1. Zn2SiSe4 in #121: strained cells' levels (r2SCAN, without spin-orbit coupling) hole deformation potential 1.0 eV